Computed values

## Cs2HgSnS4 in C2/m
r2SCAN+rVV10 results
volume: 33.5 Å³/atom

## CaY6ThC10 in Pm
r2SCAN results
volume: 16.5 Å³/atom

## Ti2Cu2GeSi in P4/nmm
r2SCAN results
volume: 14.1 Å³/atom

## Cs8PdSn7I8O48 in P312
r2SCANh results
volume: 18.2 Å³/atom

## Al2Nb6O11 in P-3m1
r2SCAN results
volume: 11.7 Å³/atom

## Sr4SiTeS in I212121
r2SCAN+rVV10 results
volume: 31.3 Å³/atom

## SrSnSi5N8 in Pmn21
HSE06 results
volume: 12.1 Å³/atom

## SnTe2 in P-3m1
rev-vdW-DF2 results
volume: 31.3 Å³/atom

## TiNiSi-type TiPtGe
r2SCAN results
volume: 15.6 Å³/atom

## CaNi10Zn19 in P-1
r2SCAN results
volume: 13.3 Å³/atom

## GdHf16(PN4)(CN2)9N14 in P3
r2SCAN results
volume: 12.3 Å³/atom

## CuTaO3 in R-3c
r2SCAN+U results
volume: 11.1 Å³/atom

## Zn15Hf16RuO48 in P1
HSE06 results
volume: 11.6 Å³/atom

## ZnSc3Ga5TiO15 in C2/m
r2SCAN results
volume: 11.4 Å³/atom

## Mg2Ti7O2N7 in I4/mmm
r2SCAN+rVV10 results
volume: 9.4 Å³/atom

## 1T-VSe2 in P-3m1
r2SCAN+rVV10 results
volume: 20.5 Å³/atom

## Sn4B2O11 in P2
r2SCAN results
volume: 11.5 Å³/atom

## Cs6Pb5InBr18 in P1
r2SCAN+rVV10 results
volume: 38.9 Å³/atom

## SrLaY4O8 in Pmn21
r2SCAN results
volume: 14.6 Å³/atom

## Ti4ON3 in Pm-3m
r2SCAN results
volume: 9.5 Å³/atom

## NaCd26Se26I in F-43m
HSEsol results
volume: 28.4 Å³/atom

## TaWN3 in R3m
r2SCAN results
volume: 12.0 Å³/atom

## ilmenite-type CdSnO3
r2SCAN results
volume: 13.0 Å³/atom

## Sr4SnSi in R-3m
HSE06 results
volume: 39.9 Å³/atom

## TaMo5Te8 in P31
r2SCAN results
volume: 26.6 Å³/atom

## Cs7CaTe5F23 in P-1
r2SCANh results
volume: 23.4 Å³/atom

## HfZnAs2 in I-42d
r2SCAN+rVV10 results
volume: 24.9 Å³/atom

## RbTmZrSe4 in P-1
r2SCAN+rVV10 results
volume: 31.6 Å³/atom

## LaMnTi2O6 in Pmn21
r2SCAN results
volume: 11.4 Å³/atom

## Ba3BiO5 in C2
r2SCAN+rVV10 results
volume: 19.5 Å³/atom

## CrSi2-type HfSn2
HSE06 results
volume: 22.2 Å³/atom

## ZrTiIn2Si3Te in Cmcm
r2SCAN+rVV10 results
volume: 19.8 Å³/atom